Computed values

DFT (r2SCAN) gives a sheet of VSnSe4 (remark: doubtful) a total magnetic moment per atom of 0.16 μB per atom.